LAK on r2SCAN geometries gives In_Zn-doped MgZnO2 (Pmc21) at 6.25% site fraction, 1.3×10²¹ In/cm³ (ordered-alloy model without spin-orbit coupling, periodic arrangement of neutral dopant atoms, undoped bulk r2SCAN cell dimensions) (remark: the same calculation in HSE06 missed its lab check) a calculated ΔE_g on doping (host-like band edges) of -0.179 eV.
PBE0-D3(BJ)/SMD//B3LYP-D4 gives the cleavage of the Ge–O bond by H3PO4 in water for the Ge(OH)3-OGe(OH)3 cluster model of GeO2 (1 extra explicit H2O, etchant concentration 1 mol/L, stepwise via adduct) (remark: this method missed its lab check) a Gibbs free energy change from the separated reactants to the product complex at 25 °C of -0.3 kJ mol⁻¹.
r2SCAN+rVV10 on rev-vdW-DF2 geometries predicts that an ordered monolayer of the phosphonic acid C18H39O3P (R-PO(OH)2 → RPO3H* + H*, R = octadecyl, H* on a surface anion) on bare RuO2(110) (remark: this kind of calculation missed its lab check; r2SCAN+rVV10's magnetism here may be an artefact; at one density or more, not every molecule is bonded to the surface; at one density or more, protons moved, so the layer isn't quite the equation's product; at one density or more, without spin, though the layer may be magnetic; at one density or more, a proton has passed between the heads, so the equation gives their average form) has a most favourable monolayer density in terms of energy per molecule (of 2.55, 3.4 and 5.1) of 2.55 molecules/nm².
RPBE//r2SCAN+rVV10 predicts that the reaction HF(g) → HF(surface, split or whole) on GaN(10-10) whose top Ga and N atoms carry one NH2 and one H respectively, after adsorbing 4.1 HF per nm² (in-plane supercell area: 0.99 nm2) (remark: not checked against measurements) has an average ΔE of reaction over the coverage range from zero to the present coverage of -0.95 eV and an average ΔE of reaction over the coverage range from 2.0 per nm² to the present coverage of -0.71 eV.